First-principles data

[RPBE on r²SCAN geometries] tungsten carbide (space group P6̄m2), Sb impurity, chemical-potential range limited by precipitation of the pure elements or by vacancies forming spontaneously, without other compounds as competing phases (remark: the same calculation in r2SCAN missed its lab check): equilibrium Ea for W-vacancy-assisted diffusion from the ground-state site, W-rich = 9.37 eV, Q (V_C mechanism, equilibrium, W-rich, from the most stable site) = 7.70 eV, Q (V_W mechanism, equilibrium, C-rich, from the most stable site) = 8.97 eV, equilibrium Ea for C-vacancy-assisted diffusion from the ground-state site, C-rich = 8.91 eV